Relaxed structures from a DFT study of an ordered monolayer of the sulfonic acid C6H6O3S (R-SO3H → RSO3* + ½ H2, R = phenyl) on bare Pt(111)

They can include metastable forms, forms that only their symmetry keeps from distorting, and reference structures, such as a clean host or a free molecule. Many lattices were held, and may come from another functional. Learned potentials proposed many of the starting structures, and made any amorphous part.

A slab (12 C, 10 H, 6 O, 24 Pt and 2 S atoms), relaxed in rev-vdW-DF2 with the first 12 atoms held:
54
Lattice="-8.3268 0 0 0 -4.8075 0 0 0 30" pbc="T T F"
Pt -5.551 -3.205 1
Pt -2.776 -3.205 1
Pt 0 -3.205 1
Pt -6.939 -0.801 1
Pt -4.163 -0.801 1
Pt -1.388 -0.801 1
Pt -6.939 -4.006 3.266
Pt -4.163 -4.006 3.266
Pt -1.388 -4.006 3.266
Pt -5.551 -1.603 3.266
Pt -2.776 -1.603 3.266
Pt 0 -1.603 3.266
Pt -8.324 -4.356 5.583
Pt -5.551 -4.357 5.566
Pt -2.78 -4.353 5.586
Pt -6.941 -1.951 5.583
Pt -1.387 -1.955 5.566
Pt -4.16 -1.949 5.584
Pt -6.957 -4.436 7.904
Pt -4.15 -4.433 7.911
Pt -1.394 -4.439 7.909
Pt -8.313 -2.033 7.902
Pt -5.554 -2.034 7.908
Pt -2.796 -2.03 7.911
O -1.382 -4.629 10.191
O -6.791 -4.374 10.173
O -4.317 -4.373 10.174
O -5.549 -2.224 10.194
O -2.618 -1.97 10.176
O -0.144 -1.974 10.167
S -5.557 -3.657 10.572
S -1.375 -1.255 10.571
C -5.553 -3.674 12.338
C -1.37 -1.273 12.336
H -0.038 -2.965 12.43
H -6.884 -0.559 12.444
H -2.706 -4.388 12.465
H -4.216 -1.983 12.455
C -6.3 -4.641 13.014
C -4.781 -2.729 13.019
C -0.617 -2.24 13.005
C -2.137 -0.329 13.023
C -6.277 -4.653 14.409
C -4.766 -2.758 14.413
C -0.63 -2.254 14.4
C -2.141 -0.359 14.418
H -0.044 -3.005 14.932
H -6.859 -0.597 14.946
H -2.73 -4.428 14.965
H -4.173 -2.019 14.955
C -5.512 -3.715 15.107
C -1.39 -1.317 15.105
H -5.496 -3.728 16.201
H -1.398 -1.332 16.198

A slab (12 C, 10 H, 6 O, 24 Pt and 2 S atoms), relaxed in rev-vdW-DF2 with the first 12 atoms held:
54
Lattice="-8.3268 0 0 0 -4.8075 0 0 0 30" pbc="T T F"
Pt -5.551 -3.205 1
Pt -2.776 -3.205 1
Pt 0 -3.205 1
Pt -6.939 -0.801 1
Pt -4.163 -0.801 1
Pt -1.388 -0.801 1
Pt -6.939 -4.006 3.266
Pt -4.163 -4.006 3.266
Pt -1.388 -4.006 3.266
Pt -5.551 -1.603 3.266
Pt -2.776 -1.603 3.266
Pt 0 -1.603 3.266
Pt -8.316 -4.38 5.584
Pt -5.552 -4.374 5.569
Pt -2.787 -4.378 5.582
Pt -6.95 -1.974 5.579
Pt -4.152 -1.973 5.582
Pt -1.388 -1.978 5.567
Pt -6.96 -4.457 7.915
Pt -4.15 -4.458 7.904
Pt -1.393 -4.485 7.911
Pt -8.311 -2.073 7.901
Pt -2.8 -2.073 7.912
Pt -5.556 -2.049 7.91
O -6.779 -4.43 10.132
O -4.299 -4.442 10.1
O -2.616 -2.139 10.129
O -0.137 -2.131 10.095
O -5.553 -1.752 10.406
O -1.387 -0.01 10.391
S -1.37 -1.463 10.599
S -5.534 -0.298 10.605
H -0.023 -3.483 12.14
H -4.186 -3.079 12.139
C -5.492 -4.787 12.345
C -1.328 -1.774 12.339
C -4.734 -3.72 12.836
C -0.57 -2.839 12.834
H -6.785 -1.647 12.773
H -2.62 -0.103 12.759
C -2.053 -0.932 13.182
C -6.218 -0.816 13.192
C -4.695 -3.514 14.216
C -0.533 -3.039 14.215
H -8.262 -3.858 14.617
H -4.097 -2.693 14.614
C -2.014 -1.154 14.558
C -6.179 -0.589 14.567
C -5.412 -4.347 15.08
C -1.249 -2.202 15.075
H -6.739 -1.248 15.235
H -2.574 -0.491 15.223
H -5.373 -4.174 16.159
H -1.211 -2.37 16.155

A slab (12 C, 10 H, 6 O, 24 Pt and 2 S atoms), relaxed in rev-vdW-DF2 with the first 12 atoms held:
54
Lattice="-1.3878 7.2112 0 -5.5512 0 0 0 0 30" pbc="T T F"
Pt -5.551 1.603 1
Pt -2.776 1.603 1
Pt -4.163 4.006 1
Pt -1.388 4.006 1
Pt -5.551 6.41 1
Pt -2.776 6.41 1
Pt -4.163 0.801 3.266
Pt -1.388 0.801 3.266
Pt -5.551 3.205 3.266
Pt -2.776 3.205 3.266
Pt -4.163 5.609 3.266
Pt -1.388 5.609 3.266
Pt -5.555 0.533 5.602
Pt -2.777 0.527 5.573
Pt -4.162 2.935 5.583
Pt -1.385 2.935 5.584
Pt -5.548 5.341 5.577
Pt -2.768 5.339 5.604
Pt -4.178 0.487 7.922
Pt -1.36 0.495 7.909
Pt -5.54 2.908 7.921
Pt -2.775 2.875 7.919
Pt -4.135 5.296 7.919
Pt -1.401 5.289 7.921
O -1.535 0.514 10.099
O -1.229 5.241 10.133
O -4.018 0.566 10.237
O -5.569 3.078 10.227
O -4.292 5.191 10.217
O -2.751 2.675 10.26
S -2.743 1.231 10.59
S -5.556 4.519 10.585
H -0.62 0.248 12.241
C -2.59 1.122 12.348
H -2.127 3.809 12.306
C -5.669 4.584 12.345
H -3.691 5.389 12.601
H -4.547 1.978 12.679
C -1.414 0.608 12.902
C -1.307 4.153 12.939
C -3.644 1.576 13.145
C -4.596 5.048 13.103
C -1.3 0.55 14.292
C -1.408 4.178 14.328
C -3.511 1.513 14.532
C -4.718 5.071 14.494
H -0.394 0.13 14.735
H -2.325 3.833 14.803
C -2.342 1.004 15.104
C -5.892 4.634 15.106
H -3.892 5.445 15.098
H -4.323 1.879 15.165
H -2.245 0.958 16.192
H -5.979 4.651 16.196

A slab (12 C, 10 H, 6 O, 24 Pt and 2 S atoms), relaxed in rev-vdW-DF2 with the first 12 atoms held:
54
Lattice="-8.3268 0 0 0 -4.8075 0 0 0 30" pbc="T T F"
Pt -5.551 -3.205 1
Pt -2.776 -3.205 1
Pt 0 -3.205 1
Pt -6.939 -0.801 1
Pt -4.163 -0.801 1
Pt -1.388 -0.801 1
Pt -6.939 -4.006 3.266
Pt -4.163 -4.006 3.266
Pt -1.388 -4.006 3.266
Pt -5.551 -1.603 3.266
Pt -2.776 -1.603 3.266
Pt 0 -1.603 3.266
Pt -7.392 -2.662 5.568
Pt -4.619 -2.671 5.588
Pt -1.84 -2.669 5.568
Pt -6.011 -0.257 5.598
Pt -3.232 -0.279 5.59
Pt -0.463 -0.252 5.578
Pt -1.062 -3.851 7.89
Pt -6.617 -3.834 7.905
Pt -3.851 -3.825 7.915
Pt -8.038 -1.416 7.905
Pt -5.263 -1.421 7.931
Pt -2.493 -1.411 7.906
O -1.167 -3.784 10.088
O -6.637 -3.651 10.066
O -2.417 -1.636 10.148
O -3.633 -3.795 10.222
O -5.371 -1.522 10.233
S -2.382 -3.063 10.549
O -7.828 -1.501 10.458
S -6.594 -2.272 10.642
H -5.16 -4.34 11.966
H -0.919 -4.747 12.273
C -2.229 -3.045 12.305
C -6.411 -2.629 12.369
H -3.513 -1.326 12.534
C -5.625 -3.725 12.741
C -1.428 -4.017 12.907
C -2.904 -2.074 13.048
H -7.663 -0.994 12.992
C -7.049 -1.833 13.319
C -5.465 -4.001 14.097
C -1.305 -4.014 14.295
C -2.772 -2.091 14.436
H -4.852 -0.042 14.401
C -6.882 -2.128 14.673
H -0.678 -4.761 14.785
H -3.286 -1.342 15.04
C -6.088 -3.207 15.063
C -1.977 -3.056 15.058
H -7.375 -1.511 15.428
H -5.955 -3.433 16.124
H -1.874 -3.056 16.147

A slab (12 C, 10 H, 6 O, 28 Pt and 2 S atoms), relaxed in rev-vdW-DF2 with the first 14 atoms held:
58
Lattice="-9.7146 -2.4037 0 0 -4.8075 0 0 0 30" pbc="T T F"
Pt -6.939 -5.609 1
Pt -4.163 -5.609 1
Pt -8.327 -3.205 1
Pt -5.551 -3.205 1
Pt -2.776 -3.205 1
Pt 0 -3.205 1
Pt -1.388 -0.801 1
Pt -8.327 -6.41 3.266
Pt -6.939 -4.006 3.266
Pt -4.163 -4.006 3.266
Pt -1.388 -4.006 3.266
Pt -5.551 -1.603 3.266
Pt -2.776 -1.603 3.266
Pt 0 -1.603 3.266
Pt -2.802 -4.412 5.55
Pt -9.687 -6.818 5.55
Pt -8.323 -4.41 5.568
Pt -5.566 -4.4 5.6
Pt -6.924 -1.996 5.601
Pt -4.166 -2.005 5.568
Pt -1.386 -2.013 5.575
Pt -6.921 -4.561 7.928
Pt -4.143 -4.573 7.912
Pt -1.392 -4.581 7.86
Pt -8.356 -2.171 7.912
Pt -5.579 -2.156 7.928
Pt -2.748 -2.178 7.898
Pt -0.037 -2.178 7.899
O -4.066 -4.777 10.201
O -9.635 -4.536 10.174
O -7.153 -4.508 10.198
O -8.418 -2.377 10.2
O -5.331 -2.101 10.195
O -2.849 -2.129 10.171
S -8.408 -3.811 10.585
S -4.076 -1.405 10.584
C -4.06 -1.412 12.35
C -8.425 -3.816 12.351
H -5.497 -4.61 12.458
H -2.63 -3.021 12.459
H -0.14 -3.021 12.46
H -6.988 -2.205 12.459
C -4.881 -5.312 13.025
C -9.238 -4.725 13.029
C -7.605 -2.907 13.026
C -3.247 -2.322 13.028
C -4.876 -5.317 14.42
C -9.233 -4.714 14.425
C -7.612 -2.91 14.42
C -3.255 -2.312 14.424
H -5.505 -4.606 14.959
H -2.633 -3.024 14.971
H -0.14 -3.021 14.972
H -6.984 -2.198 14.96
C -8.426 -3.809 15.119
C -4.062 -1.409 15.118
H -8.43 -3.803 16.212
H -4.06 -1.405 16.211

A slab (12 C, 10 H, 6 O, 28 Pt and 2 S atoms), relaxed in rev-vdW-DF2 with the first 14 atoms held:
58
Lattice="-9.7146 -2.4037 0 0 -4.8075 0 0 0 30" pbc="T T F"
Pt -6.939 -5.609 1
Pt -4.163 -5.609 1
Pt -8.327 -3.205 1
Pt -5.551 -3.205 1
Pt -2.776 -3.205 1
Pt 0 -3.205 1
Pt -1.388 -0.801 1
Pt -8.327 -6.41 3.266
Pt -6.939 -4.006 3.266
Pt -4.163 -4.006 3.266
Pt -1.388 -4.006 3.266
Pt -5.551 -1.603 3.266
Pt -2.776 -1.603 3.266
Pt 0 -1.603 3.266
Pt -8.329 -4.417 5.59
Pt -5.568 -4.414 5.571
Pt -2.772 -4.411 5.572
Pt -0.021 -4.413 5.554
Pt -6.915 -2.017 5.555
Pt -4.153 -2.01 5.599
Pt -1.388 -2.011 5.571
Pt -9.686 -4.591 7.907
Pt -6.955 -4.584 7.929
Pt -4.168 -4.57 7.9
Pt -1.392 -4.587 7.913
Pt -8.34 -2.191 7.861
Pt -5.574 -2.161 7.918
Pt -2.822 -2.176 7.914
O -6.961 -4.772 10.134
O -2.595 -2.177 10.119
O -5.668 -2.079 10.09
O -1.368 -4.827 10.218
O -0.112 -2.153 10.181
S -1.368 -1.461 10.573
S -5.803 -5.53 10.717
O -4.572 -4.764 10.787
H -7.663 -2.699 11.65
C -1.436 -1.538 12.335
C -6.349 -5.93 12.353
H -2.875 -4.74 12.428
H -0.013 -3.158 12.454
C -7.292 -2.145 12.518
C -0.673 -2.491 13.012
C -2.296 -0.66 13.001
H -5.123 -4.411 13.265
C -5.839 -5.217 13.438
C -7.714 -2.458 13.809
H -8.442 -3.258 13.957
C -0.776 -2.559 14.402
C -2.387 -0.747 14.39
C -6.267 -5.547 14.725
C -7.198 -6.572 14.909
H -3.047 -4.872 14.93
H -0.187 -3.299 14.946
C -1.631 -1.693 15.089
H -5.876 -4.997 15.584
H -7.526 -2.026 15.919
H -1.708 -1.754 16.177

A slab (12 C, 10 H, 6 O, 28 Pt and 2 S atoms), relaxed in rev-vdW-DF2 with the first 14 atoms held:
58
Lattice="-5.5512 -4.8075 0 1.3878 -7.2112 0 0 0 30" pbc="T T F"
Pt -4.163 -10.416 1
Pt -2.776 -8.012 1
Pt 0 -8.012 1
Pt -4.163 -5.609 1
Pt -1.388 -5.609 1
Pt -2.776 -3.205 1
Pt 0 -3.205 1
Pt -4.163 -8.814 3.266
Pt -1.388 -8.814 3.266
Pt -2.776 -6.41 3.266
Pt 0 -6.41 3.266
Pt -4.163 -4.006 3.266
Pt -1.388 -4.006 3.266
Pt 0 -1.603 3.266
Pt -4.183 -11.623 5.558
Pt -2.741 -9.242 5.563
Pt -4.165 -6.84 5.601
Pt -1.396 -6.831 5.59
Pt -2.77 -4.429 5.558
Pt -0.027 -4.422 5.568
Pt -1.376 -2.013 5.579
Pt -4.163 -9.442 7.876
Pt -1.444 -9.418 7.899
Pt -2.791 -7.004 7.947
Pt 0.023 -7.026 7.921
Pt -4.181 -4.608 7.886
Pt -1.378 -4.625 7.893
Pt 0.039 -2.22 7.923
O -1.461 -4.755 10.027
O -1.256 -9.345 10.077
O -2.711 -6.901 10.2
O -0.167 -2.264 10.152
O 0.116 -7.276 10.262
S -1.385 -1.509 10.572
S -2.507 -5.532 10.765
O -3.754 -4.807 10.962
H 0.033 -4.604 11.78
H -1.951 -10.023 12.224
C -1.481 -1.711 12.325
C -1.731 -5.715 12.355
H -5.185 -5.449 12.641
C -0.497 -5.101 12.595
C -2.55 -2.428 12.873
H -3.371 -6.882 13.145
C -0.438 -1.214 13.11
C -2.425 -6.381 13.366
C 0.024 -5.129 13.888
H -4.567 -9.451 14.089
C -2.551 -2.669 14.247
C -0.458 -1.472 14.48
C -1.89 -6.399 14.654
H -3.368 -3.246 14.689
C -0.674 -5.763 14.918
C -1.506 -2.204 15.046
H -5.199 -5.902 15.11
H -2.419 -6.924 15.453
H -0.263 -5.777 15.931
H -1.507 -2.411 16.119

A slab (6 C, 5 H, 3 O, 16 Pt and 1 S atoms), relaxed in rev-vdW-DF2 with the first 8 atoms held:
31
Lattice="2.7756 4.8075 0 -2.7756 4.8075 0 0 0 30" pbc="T T F"
Pt 0 1.603 1
Pt -1.388 4.006 1
Pt 1.388 4.006 1
Pt 0 6.41 1
Pt 0 3.205 3.266
Pt -1.388 5.609 3.266
Pt 1.388 5.609 3.266
Pt 0 8.012 3.266
Pt 0 0.397 5.564
Pt -1.369 2.816 5.562
Pt 1.371 2.816 5.565
Pt 0.001 5.231 5.594
Pt 0.013 2.645 7.923
Pt -1.357 5.054 7.921
Pt 1.38 5.053 7.919
Pt 0.01 7.46 7.878
O -0.022 2.437 10.242
O -1.548 5.095 10.207
O 1.53 5.082 10.193
S -0.014 1.002 10.609
C -0.027 0.945 12.374
H -0.028 8.395 12.385
H -0.029 3.091 12.588
C -0.031 9.304 12.992
C -0.032 2.131 13.109
C -0.04 9.244 14.384
C -0.04 2.052 14.504
H -0.043 8.271 14.879
C -0.044 0.808 15.139
H -0.043 2.972 15.093
H -0.049 0.753 16.23

A slab (6 C, 5 H, 3 O, 16 Pt and 1 S atoms), relaxed in rev-vdW-DF2 with the first 8 atoms held:
31
Lattice="2.7756 4.8075 0 -2.7756 4.8075 0 0 0 30" pbc="T T F"
Pt 0 1.603 1
Pt -1.388 4.006 1
Pt 1.388 4.006 1
Pt 0 6.41 1
Pt 0 3.205 3.266
Pt -1.388 5.609 3.266
Pt 1.388 5.609 3.266
Pt 0 8.012 3.266
Pt 0.015 0.415 5.565
Pt -1.387 2.807 5.565
Pt 1.389 2.829 5.597
Pt -0.013 5.222 5.564
Pt 0.021 2.653 7.918
Pt -1.388 5.053 7.928
Pt 1.389 5.059 7.887
Pt -0.018 7.461 7.919
O -0.144 2.649 10.154
O 0.158 7.459 10.161
O -1.378 4.795 10.378
S -1.379 3.343 10.625
H 1.401 5.742 12.121
C -1.372 3.085 12.373
H -1.369 5.189 12.844
C 1.406 6.571 12.835
C -1.365 4.173 13.245
C 1.414 6.345 14.209
C -1.357 3.928 14.62
H 1.414 5.319 14.585
C -1.356 2.617 15.101
H -1.353 4.77 15.317
H -1.346 2.43 16.177

A slab (6 C, 5 H, 3 O, 16 Pt and 1 S atoms), relaxed in rev-vdW-DF2 with the first 8 atoms held:
31
Lattice="-5.5512 0 0 0 -4.8075 0 0 0 30" pbc="T T F"
Pt -2.776 -3.205 1
Pt 0 -3.205 1
Pt -4.163 -0.801 1
Pt -1.388 -0.801 1
Pt -4.163 -4.006 3.266
Pt -1.388 -4.006 3.266
Pt -2.776 -1.603 3.266
Pt 0 -1.603 3.266
Pt -2.756 -4.369 5.565
Pt -0.016 -4.368 5.565
Pt -4.165 -1.961 5.598
Pt -1.386 -1.962 5.58
Pt -4.159 -4.502 7.883
Pt -1.39 -4.484 7.921
Pt -5.523 -2.088 7.931
Pt -2.802 -2.086 7.93
O -1.353 -4.354 10.175
O -0.122 -2.207 10.189
O -2.61 -2.22 10.275
S -1.357 -2.927 10.609
H -5.056 -4.278 12.281
C -1.254 -3.006 12.369
H -2.988 -1.762 12.672
C -0.213 -3.756 12.93
C -2.189 -2.331 13.154
C -0.114 -3.823 14.318
C -2.075 -2.41 14.544
H -4.861 -4.404 14.775
C -1.043 -3.152 15.123
H -2.799 -1.889 15.175
H -0.96 -3.211 16.211
